First-principles data

| Formula | Symmetry | System | experiment | Method | Remark | Ionization potential [eV] |
|---|---|---|---|---|---|---|
| ordered W0.5Mo0.5STe | Cm, #8 | 2D form, 1 layer | - | rev-vdW-DF2 | - | 5.27 |
| zirconium oxide (ZrO2) | Pca2_1, #29 | (100) slab, 7.9 Å film | - | PBEsol | - | 7.34 |
| CuPt-ordered In2PAs | R3m | (11-20) surface, 6.3 Å film | - | HSE06 | - | 5.43 |
| β-Ag2Te | P21/c | (010) surface, 9.1 Å film | - | PBE | - | 4.72 |
| FePS3 | - | neutral P vacancy in a sheet, 30-atom cell | - | LDA | - | 5.09 |
| AlSc2Ga3N6 | P31m, #157 | (10-10) slab, 9.9 Å film | - | PBE | - | 4.18 |
| rock salt barium sulphide | Fm-3m, #225 | (110) slab, 13.3 Å film | BaS (cubic, Fm-3m): ionisation energy 4.9 eV (298 K, photoelectric threshold) | PBE0@PBE | - | 4.87 |
| Al2NP | P3m1 | (11-20) surface, 5.2 Å film | - | PBE+D3(BJ) | - | 5.36 |
| ZnLaSbO | P4/nmm, #129 | (100) slab, 6.3 Å film | - | HSEsol | - | 3.23 |
| AlNaGe | P4/nmm, #129 | (100) slab, 8.4 Å film | - | MS2 | - | 3.24 |
| Bi3SbSe3Te3 | Pm, #6 | 2D form, 1 layer | - | PBEsol+D3(BJ) | - | 5.29 |
| zinc(II) oxide (ZnO) | - | (10-10)-oriented slab, about 14 Å thick, with Mg for the outermost Zn | - | PBE | - | 5.07 |
| AgCaAs | P6_3/mmc, #194 | (11-20) slab, 6.6 Å film | - | r2SCAN | - | 4.52 |
| potassium lutetium tetrafluoride (KLuF4) | R-3m, #166 | (11-20) slab, 5.8 Å film | - | HSE06@PBE | - | 10.55 |
| In2BAs3 | P3m1, #156 | (11-20) slab, 8.0 Å film | - | PBE | - | 4.79 |
| TaAlLi4O6 | Amm2, #38 | (010) slab, 10.3 Å film | - | PBEsol | - | 5.12 |
| GeSi3 | P3m1 | (11-20) surface, 5.8 Å film, hydrogen-capped | - | LDA | - | 5.23 |
| Na2ReI6 | R-3 | sheet, 1 layer | - | LDA | - | 6.14 |
| Ti2AlKO6 | Amm2, #38 | (110) slab, 6.4 Å film | - | r2SCAN | - | 3.98 |
| yttrium monoaluminate (YAlO3) | R-3c, #167 | (11-20) slab, 5.3 Å film | - | PBEsol | doubtful: the cells may differ in a second way, such as a distortion that only some of them made, so their differences needn't come from the stated change | 6.20 |
| ordered AlP0.2As0.8 | I-4, #82 | (100) slab, 8.9 Å film | - | LDA | - | 4.88 |
| 4H-lead diiodide | - | 2D form, 1 layer | - | PBEsol+D3(BJ) | - | 6.16 |
| Al3AsSb2 | Imm2 | (010) surface, 12.7 Å film | - | PBEsol | - | 4.92 |
| Ca2Zn2S3Se | P3m1 | (11-20) surface, 8.3 Å film | - | r2SCAN | - | 5.40 |